formula  space group  method  result
calcium indium phosphide (Ca₃In₂P₄)  #15  r²SCAN  bulk modulus B 46 GPa
MgAg12Al3  P4/mmm  r²SCAN  E_f -0.05 eV atom⁻¹
Zn₂MgSeO₆  #15  r²SCAN  magnitude of the Zn quadrupole coupling constant 9.37 MHz; maximum zinc nuclear quadrupole resonance (NQR) frequency 2.51 MHz; EFG tensor eigenvalue V_zz for Se -4.68 ×10²¹ V/m²; Se quadrupolar asymmetry parameter η_Q 0.08
ordered Mg₀.₂Hg₀.₄Cd₀.₄Se  #119  r2SCAN+rVV10  average partial charge on magnesium by Bader partitioning 1.65 e; average partial charge on mercury by Bader partitioning 0.44 e; average partial charge on cadmium by Bader partitioning 0.81 e; average partial charge on selenium by Bader partitioning -0.83 e